r²SCAN run on A15 Nb3Si finished: v_L (polycrystal) = 6.186 km s⁻¹, shear sound speed (polycrystalline) = 3.211 km s⁻¹, θ_D^el = 419.8 K [measured: Debye temperature 310 K (A15)]
PET-OMAD-S (machine-learned potential) run on Au3Cu [Pm-3m] finished: v_L (polycrystal) = 3.414 km s⁻¹, shear sound speed (polycrystalline) = 1.410 km s⁻¹, θ_D^el = 190.0 K